First-principles data

cubic iron gallium boride Fe20Ga3B6 in Fm-3m | DFT (r2SCAN) | ΔE_f -0.14 eV/atom
orthorhombic cesium lanthanum copper selenide CsLa2CuSe4 in Cmcm | hybrid DFT (HSE06) | ΔE_f -1.80 eV/atom
LiAuO2 in P42/mmc | DFT (r2SCAN) | ΔE_f -1.02 eV/atom
triclinic Mo3(P2O7)2 in P-1 | r²SCAN+U | ΔE_f -2.27 eV/atom
trigonal zirconium nitride Zr11N12 in P-3m1 | DFT (r2SCAN) | ΔE_f -1.86 eV/atom
orthorhombic ZnTeO3 in Pnma | r²SCAN+rVV10 | ΔE_f -1.33 eV/atom; vs experiment: ZnTeO3 (amorphous): formation enthalpy = -689.6 kJ/mol
triclinic Hg2Mo3I7Br in P-1 | r²SCAN+rVV10 | ΔE_f -0.40 eV/atom
tetragonal barium hafnium phosphide BaHfP2 in P4/nmm | DFT (r2SCAN) | ΔE_f -1.32 eV/atom
tetragonal Y-Rh-Pd compound Y5Rh2Pd13 in P4/mmm | DFT (r2SCAN) | ΔE_f -0.81 eV/atom
Cu12Hg5InSn5BSe18S6 in P1 | r²SCANh | ΔE_f -0.37 eV/atom
tetragonal barium lanthanum zinc telluride BaLa2ZnTe5 in I4/mcm | hybrid DFT (HSE06) | ΔE_f -1.58 eV/atom
orthorhombic magnesium tin sulfide Mg2SnS4 in Pnma | DFT (r2SCAN) | ΔE_f -1.16 eV/atom